Calculated properties

r2SCAN+rVV10 predicts that Cu3Sb3Y in P4/nmm has a volume per atom of 21 Å^3/atom.
r2SCAN+U gives I6InNiTl in P-1 a largest atom-resolved magnetic moment of 1.53 Bohr magnetons, a saturation magnetic polarisation Js of 0.00 T and an energy of the lowest non-ferromagnetic order relative to the ferromagnetic state of -1 meV per magnetic atom.